Computed values

* reaction HMe-amd* → Me-amd* + H* on Al-terminated θ-CuAl2(001), HMe-amd: N,N'-dimethylacetamidine, Me-amd: N,N'-dimethylacetamidinate: rev-vdW-DF2 (remark: this method missed its lab check) barrier height from the adsorbed reactant to the transition state 1.00 eV, apparent activation energy relative to the gas-phase reactant -1.12 eV